Task: estimate the r²SCAN result for monoclinic NiCuPt<sub>10</sub> (No. 10) (remark: doubtful).
Answer: DOS within ~0.4 eV of E<sub>F</sub> 0.907 states/eV per atom and max. atomic spin moment m<sub>s</sub> 1.221 Bohr magnetons

Task: estimate the LDA result for monoclinic Zr<sub>4</sub>GeSSe<sub>9</sub> (No. 8).
Answer: DOS within ~0.4 eV of E<sub>F</sub> 0.246 states/eV per atom

Task: estimate the optPBE-vdW result for tetragonal Ga<sub>2</sub>Fe<sub>12</sub>SiGe (No. 139) (without spin polarization).
Answer: DOS within ~0.4 eV of E<sub>F</sub> 1.809 states/eV per atom

Q: What does PBEsol give for Ba2ScSnO6 (P4/mmm) (P4/mmm order with 67% unlike pairs)?
A: The DOS within ~0.4 eV of E<sub>F</sub> is 0.714 states/eV per atom and the ΔE relative to the Fm-3m configuration is 10.76 meV per atom.

Task: estimate the r²SCAN+rVV10 result for monoclinic MoNbTi<sub>2</sub>Se<sub>8</sub> (No. 8) ((100) plane strained biaxially by +1%).
Answer: DOS within ~0.4 eV of E<sub>F</sub> 0.396 states/eV per atom, degree of spin polarisation around E<sub>F</sub> 7.20 % and max. atomic spin moment m<sub>s</sub> 0.942 Bohr magnetons

Q: What does PBEsol give for orthorhombic SnCuPd<sub>2</sub> (No. 47)?
A: The DOS within ~0.4 eV of E<sub>F</sub> is 0.456 states/eV per atom.

Task: estimate the PBEsol result for orthorhombic Cu<sub>2</sub>LaAsP (No. 42).
Answer: DOS within ~0.4 eV of E<sub>F</sub> 0.365 states/eV per atom and ΔE relative to the Cmcm configuration -0.910 meV per atom

Task: estimate the PBEsol result for orthorhombic Sn<sub>2</sub>Mn<sub>2</sub>LaN (No. 65) (cell parameters taken from LaMn<sub>2</sub>Ge<sub>2</sub>N) (remark: doubtful: the average over energy may be far from the value at the Fermi level itself, and can even change the other way).
Answer: DOS within ~0.4 eV of E<sub>F</sub> 0.691 states/eV per atom

Task: estimate the LDA result for hexagonal WFeP<sub>2</sub> (No. 187) (remark: doubtful: the average over energy may be far from the value at the Fermi level itself, and can even change the other way).
Answer: DOS within ~0.4 eV of E<sub>F</sub> 0.610 states/eV per atom

Task: estimate the MS0 result for tetragonal Ir<sub>4</sub>Mg<sub>2</sub>SrSi<sub>4</sub> (No. 121) (under 5 GPa).
Answer: DOS within ~0.4 eV of E<sub>F</sub> 0.378 states/eV per atom

Q: What does LDA give for cubic spinel magnesium manganite?
A: The DOS within ~0.4 eV of E<sub>F</sub> is 0.861 states/eV per atom, the degree of spin polarisation around E<sub>F</sub> is -40.84 % and the max. atomic spin moment m<sub>s</sub> is 2.101 Bohr magnetons.

Q: What does PBEsol give for CrWB8 (Pmn21) (at 12 GPa)?
A: The DOS within ~0.4 eV of E<sub>F</sub> is 0.108 states/eV per atom.

Task: estimate the PBEsol result for rhombohedral Al<sub>3</sub>Ag<sub>4</sub>Co (No. 160) (collinear AFM, moments changing sign from one (0001) plane to the next).
Answer: DOS within ~0.4 eV of E<sub>F</sub> 0.430 states/eV per atom, max. atomic spin moment m<sub>s</sub> 0.599 Bohr magnetons and total energy with respect to the ferromagnetically initialised solution 14.65 meV per Co atom

Q: What does HISS give for monoclinic Sn<sub>6</sub>Ru<sub>5</sub>Mn (No. 12)?
A: The DOS within ~0.4 eV of E<sub>F</sub> is 0.252 states/eV per atom, the degree of spin polarisation around E<sub>F</sub> is -20.62 % and the max. atomic spin moment m<sub>s</sub> is 4.243 Bohr magnetons.

Task: estimate the HSE06 result for orthorhombic Ga<sub>3</sub>CdZn<sub>2</sub>Sr<sub>3</sub>Ba<sub>3</sub> (No. 44) (cell parameters taken from Ba<sub>3</sub>Sr<sub>3</sub>Zn<sub>2</sub>CdSn<sub>3</sub>).
Answer: DOS within ~0.4 eV of E<sub>F</sub> 0.682 states/eV per atom

Q: What does LDA give for orthorhombic VGaSe<sub>4</sub> (No. 30) (remark: doubtful: the average over energy may be far from the value at the Fermi level itself, and can even change the other way)?
A: The DOS within ~0.4 eV of E<sub>F</sub> is 0.568 states/eV per atom.

Q: What does r²SCAN give for AuZn5 (P21/m) (-0.75% biaxial strain in the (010) plane)?
A: The DOS within ~0.4 eV of E<sub>F</sub> is 0.246 states/eV per atom, the strain energy is 1.056 meV per atom and the ⟨σ<sub>∥</sub>⟩ (tension positive) is -1.187 GPa.

Task: estimate the LDA result for hexagonal InCuAg (No. 187) (under 6 GPa).
Answer: DOS within ~0.4 eV of E<sub>F</sub> 0.223 states/eV per atom

Q: What does mBEEF give for AuMnZrS4 (Imma)?
A: The DOS within ~0.4 eV of E<sub>F</sub> is 0.268 states/eV per atom, the degree of spin polarisation around E<sub>F</sub> is 89.01 % and the max. atomic spin moment m<sub>s</sub> is 3.998 Bohr magnetons.

Q: What does OFR2 give for orthorhombic Pb<sub>4</sub>Ni<sub>4</sub>Y<sub>3</sub> (No. 71)?
A: The DOS within ~0.4 eV of E<sub>F</sub> is 0.695 states/eV per atom.

Q: What does PBEsol give for CeAs5 (P21/m) (at 4.5 GPa)?
A: The DOS within ~0.4 eV of E<sub>F</sub> is 1.544 states/eV per atom and the max. atomic spin moment m<sub>s</sub> is 0.160 Bohr magnetons.

Task: estimate the HSE06 result for triclinic PtCoFe<sub>10</sub> (No. 2).
Answer: DOS within ~0.4 eV of E<sub>F</sub> 0.383 states/eV per atom, degree of spin polarisation around E<sub>F</sub> -42.29 % and max. atomic spin moment m<sub>s</sub> 3.166 Bohr magnetons

Q: What does mBEEF give for trigonal ZrPt<sub>3</sub>TeSe<sub>7</sub> (No. 156) (under 1 GPa)?
A: The DOS within ~0.4 eV of E<sub>F</sub> is 0.245 states/eV per atom.

Q: What does r²SCAN give for tetragonal AuPd<sub>2</sub>Fe (No. 123) (parallel (FM) spin order)?
A: The DOS within ~0.4 eV of E<sub>F</sub> is 0.587 states/eV per atom, the degree of spin polarisation around E<sub>F</sub> is -56.96 % and the max. atomic spin moment m<sub>s</sub> is 3.485 Bohr magnetons.